Computed values

T-phase (P42/nmc) ZrO₂ (100) film with 8 layers of metal ions and vacuum on both sides, indexed on a 3.6 × 3.6 × 5.2 Å cell, with 3 NH3 taken up on each face per 37 Å² cell; r2SCAN+rVV10 (remark: not checked against measurements); average bond length of surface NH₂ bonded to 1 metal atom: 2.17 Å; mean net Bader charge of NH₂ attached to 1 cation at the surface: -0.66 e; avg. Bader charge of surface NH₃ (no cation bonds): -0.01 e; average bond length of surface NH₃ bonded to 1 metal atom: 2.35 Å; mean net Bader charge of NH₃ attached to 1 cation at the surface: 0.04 e; average metal–oxygen bond distance for surface O bonded to 3 cations: 2.12 Å
an antiparallel bilayer of HfS2 sliding from AbC AcB to AbC BaC stacking, under a vertical pressure of 2 GPa, sites lettered from the bottom, anions in capitals; r2SCAN+rVV10 (remark: this method missed its lab check); domain wall (DW) width (shear type, Frenkel-Kontorova estimate): 3.57 nm
gaseous SnHBr⁺, doublet, cation of: bromohydridotin; ωB97X-D3(BJ); Hirshfeld partial charge on tin: 0.87 e; Hirshfeld partial charge on hydrogen: 0.04 e; Hirshfeld partial charge on bromine: 0.09 e; net Hirshfeld spin population at the Sn site: 0.59; net Hirshfeld spin population at the H site: 0.22; net Hirshfeld spin population at the Br site: 0.19
a-Al₂O₃ slab with 7.2 surface OH per nm², reaction [C6H13S]* + Mo(CO)6 → [C6H13S]Mo(CO)5* + CO at a full inhibitor layer of hexanethiol (bound by HexSH + OH* → C6H13S* + H2O; 4.5 per nm²), less one molecule per cell,, 1.11 nm² cell; r2SCAN+rVV10 (remark: not checked against measurements; one patch of a glass that a learned potential made; the slab has a lower form); transition-state energy referenced to the reactants at infinite separation: 1.82 eV; activation energy Ea referenced to the adsorbed state: 2.37 eV; final-state energy with products adsorbed, relative to reactants at infinite separation: 0.91 eV; overall reaction energy, separated reactants to separated products: 0.91 eV